Within GGA-PBEsol, Ni3Pb (P6_3/mmc, #194) is found to have an elastic stiffness constant C33 of 289.5 GPa, an elastic stiffness constant C44 of 51.64 GPa, a Poisson's ratio (Hill) of 0.338, a longitudinal sound velocity vl (polycrystalline) of 4.502 km/s, a polycrystalline transverse sound velocity of 2.229 km/s and a Debye temperature from elastic constants of 315.4 K. Cd5S3Se2 (I-4m2) (+1% uniaxial strain along [001]) was studied in MVS, where its theoretical Eg (direct) equals 1.925 eV. Al3BN2P2 (P3m1, #156) was studied in r2SCAN meta-GGA, where its near-Fermi-level density of states (DOS, window half-width ≈ 0.2 eV) equals 0.035 states/eV per atom. Within GGA-PBEsol, CsSnO6I (P312, #149) is found to have an εs of 7.4. Within GGA-PBEsol, CdLaY (Cmcm) is found to have a Debye temperature from elastic constants of 205.9 K. CsVOCl4 (C2) was studied in r2SCAN meta-GGA (remark: doubtful), where its average electron effective mass equals 3.55 m0. RbTcF6 (Fm-3m) (+3% biaxial strain in the (110) plane) was studied in r2SCAN meta-GGA, where its density equals 2.350 g/cm³, its mean nearest-neighbour distance equals 1.991 Å and its out-of-plane strain ε⊥ for the (110) orientation equals -3.210 %. BaZnGa2Ge (I-4m2) was studied in SevenNet-0 (machine-learned potential) (remark: without LO-TO splitting), where its ω_max(Γ) equals 139 cm⁻¹. Ga4AlN5 (I-4, #82) was studied in GGA-PBEsol, where its directionally averaged hole effective mass (harmonic mean) equals 0.428 m0, its arithmetic mean of the Voigt and Reuss shear moduli equals 107.9 GPa, its modulus of elasticity (Hill average) equals 272.4 GPa, its elastic stiffness constant C11 equals 307.6 GPa and its elastic stiffness constant C12 equals 115.6 GPa. Within sX-LDA, BaCaAu2Ag2 (P-3m1) is found to have a near-Fermi-level density of states (DOS, window half-width ≈ 0.2 eV) of 0.278 states/eV per atom. Within SevenNet-l3i5 (machine-learned potential), La6BiAsO12 (R-3, #148) is found to have an arithmetic mean of the Voigt and Reuss shear moduli of 35.44 GPa, a modulus of elasticity (Hill average) of 95.51 GPa, an elastic stiffness constant C11 of 189.8 GPa, an elastic stiffness constant C12 of 90.10 GPa, an elastic stiffness constant C13 of 90.61 GPa and an elastic stiffness constant C33 of 96.21 GPa. Within r2SCAN50+SOC, Li3CuCl4 (R3m, #160) is found to have a theoretical Eg (direct) of 7.131 eV. Within AM05, GaAl4P5 (I-4, #82) (remark: doubtful: it includes the strain energy of another functional's geometry) is found to have a formation energy per atom of -0.50 eV atom⁻¹. CuNb2Sb3 (P-4m2) (+1.5% uniaxial strain along [001]) was studied in MN12-SX, where its near-Fermi-level density of states (DOS, window half-width ≈ 0.2 eV) equals 0.398 states/eV per atom. Ta3VMo2 (P4/mmm) was studied in r2SCAN meta-GGA, where its density equals 13.30 g/cm³, its mean nearest-neighbour distance equals 2.764 Å, its cell parameter a equals 3.201 Å, its c equals 9.574 Å and its mean distance d_avg of the 8 nearest atoms from the V site equals 2.762 Å. KGaO2 (I-42d) was studied in DFT-LDA, where its elastic stiffness constant C13 equals 56.40 GPa, its elastic stiffness constant C33 equals 70.77 GPa, its elastic stiffness constant C44 equals 37.79 GPa, its Poisson's ratio (Hill) equals 0.328, its longitudinal sound velocity vl (polycrystalline) equals 5.282 km/s and its polycrystalline transverse sound velocity equals 2.672 km/s.